scandium-doped GaSb (F-43m) with a dopant concentration of 5.5×10²⁰ atoms/cm³ (3.12% of the gallium replaced), non-SOC calculation, ordered array of charge-neutral dopants, undoped r2SCAN+rVV10 cell parameters / LAK on r2SCAN geometries (remark: not checked against measurements) / number of free carriers per dopant atom in the host bands: 0.00
germanium-doped AlAs (F-43m) with a dopant concentration of 6.8×10²⁰ atoms/cm³ (3.12% of the aluminum replaced), non-SOC calculation, ordered array of neutral impurities, host at its undoped r2SCAN lattice constants / LAK on r2SCAN geometries (remark: not checked against measurements; one dopant per cell can't show mixed charge states) / number of free carriers per dopant atom in the host bands: 0.00
phosphorus-doped GaAs (F-43m) with a dopant concentration of 3.4×10²⁰ atoms/cm³ (1.56% of the arsenic replaced), non-SOC calculation, ordered array of neutral impurities, host at its undoped r2SCAN lattice constants / LAK on r2SCAN geometries (remark: not checked against measurements) / number of free carriers per dopant atom in the host bands: 0.00
rutile GeO2 (P42/mnm) with Sn on 2.08% of the Ge sites (7.5×10²⁰ cm⁻³), periodic array of neutral dopants, at the undoped r2SCAN lattice, no spin-orbit coupling / r2SCAN (remark: not checked against measurements) / number of free carriers per dopant atom in the host bands: 0.00